crystal	case	functional	remark	contrib. of named motion to band [%]
SiO2(101) (α-cristobalite, 4.9 single silanols/nm²)	band of the rock of CH2 bonded to C and Ru (mixed with the wag of CH2 bonded to C and Ru; one mode per cell) at the reacting site after the step O-H* + Ru(EtCp)(dmpd) → O-Ru(dmpd)* + EtCpH (dmpd = 2,4-dimethylpentadienyl), 1.6 nm² cell	r2SCAN+rVV10	the product may have lower forms	30